NbPbF6 [#225], Nb-site Bi (Bi_Nb), site fraction 1/4 by r2SCAN → near-Fermi-level density of states (DOS, window half-width ≈ 0.4 eV) 0.742 states/eV per atom
NbZrGe2Sb2 [#99], neutral Zr on the Ge site (Zr_Ge), cell size N_atoms = 24 by PBEsol → near-Fermi-level density of states (DOS, window half-width ≈ 0.4 eV) 0.390 states/eV per atom
Cs2LaAgI6, (10-10) film, about 7 Å thick by HSE06 → ionization potential (IP) 5.68 eV
Bi3Li12Sb [#44] by r2SCAN → calculated energy band gap 0.74 eV
In4Ni4Ca3 (001) surface [#217], t_film = 11.5 Å by HISS → near-Fermi-level density of states (DOS, window half-width ≈ 0.2 eV) 0.421 states/eV per atom
PbSnCd2As2Sb2 [#1] by PET-OMat-S (machine-learned potential) → E_form -0.01 eV per atom
ZrMnSrN3, (110)-oriented film, approximately 9 Å thick, indexed in the unit cell of the ordered structure by HISS → maximum site-projected spin moment 2.969 μB
CaIr2Sn2 [P4/nmm] by PET-MAD-S 1.6 (machine-learned potential) → incompressibility 118 GPa
AgAlS2 [Pna21] by PBEsol → E_form -0.77 eV per atom
FeCd4OTe2Se2 [#5] by SevenNet-l3i5 (machine-learned potential) → VRH shear modulus G 11.06 GPa, Young's modulus (Voigt–Reuss–Hill average) 30.51 GPa, max. Γ phonon freq. (computed cell) 328.5 cm-1, excess enthalpy over a mechanical mixture of I-4 Cd4FeOSe4 and I-4 Cd4FeOTe4 4.291 meV atom⁻¹, isotropic Poisson ratio (VRH) 0.379, longitudinal wave velocity of the polycrystalline aggregate 3.165 km/s
1T-zirconium(IV) telluride [#164], Zr-site Pb (Pb_Zr), site fraction 1/9 by optB88-vdW (remark: doubtful: it includes the strain energy of another functional's geometry) → substitution energy 2.95 eV
LiSn3BiTe5 [R3m], (11-20) surface, 8.8 Å film by rev-vdW-DF2 (remark: doubtful: it includes the strain energy of another functional's geometry) → surface energy per unit area 0.41 J/m^2
GaNi4Ir2Si [#115], Si-site Ge (Ge_Si), site fraction 1/4 by PBEsol → unit-cell parameter a 3.747 angstrom, c lattice constant 6.811 angstrom, average bond length at the dopant site (12 nearest neighbors) 2.562 angstrom, ΔV/V (per-atom volumes) 0.571 %
Ni7Ca3Si2 [#166] by HSE06 (remark: doubtful: it includes the strain energy of another functional's geometry) → E_form -0.35 eV per atom
Cu4Nb4TaSi4 [#87], Cu-site Fe (Fe_Cu), site fraction 1/8 by r2SCAN → unit-cell parameter a 10.17 angstrom, c lattice constant 3.595 angstrom, average bond length at the dopant site (12 nearest neighbors) 2.651 angstrom, ΔV/V (per-atom volumes) 0.127 %
Co4Pt5Zn [P4/mmm], (110) surface, 5.7 Å film by PBEsol → net spin moment 0.96 μB/atom
CrAsSe [#198] by HSE12 → maximum site-projected spin moment 3.169 μB
MoTa3S6Se2 [#44], neutral vacancy on the Ta sublattice (V_Ta) (next to 4 S and 2 Se), cell size N_atoms = 24 by r2SCAN+D3(BJ) → average outward displacement of the defect's nearest neighbors -0.093 angstrom, max. displacement of host atoms 0.530 angstrom
Ni2ScLaSi2 (11-20) surface [#164], t_film = 6.2 Å by r2SCAN+rVV10 → work function 3.81 eV
AgScSrSSe2 [#63], neutral Li in an interstitial position (Li_i), 36-atom host supercell, chemical potentials taken from the elemental phases by r2SCAN+D3(BJ) → formation energy -0.05 eV
Ti5Si3O [P63/mcm], neutral N interstitial, 36-atom cell, from the pure elements by OFR2 (remark: doubtful: it includes the strain energy of another functional's geometry) → formation energy -0.38 eV
L21 AlPd2Ti, Ti-site Mo (Mo_Ti), site fraction 1/8 by HSE06 → substitution energy 2.52 eV
ScVO4 (scandium orthovanadate) [#13], (010) face, t_film = 10.4 Å by r2SCAN+rVV10 → ionization potential (IP) 7.95 eV
InSc2Y3N6 [#164], neutral vacancy on the Y sublattice (V_Y) (site 1 of 2), 48-atom host supercell, chemical potentials taken from the elemental phases by OFR2 (remark: doubtful: it includes the strain energy of another functional's geometry) → formation energy 8.97 eV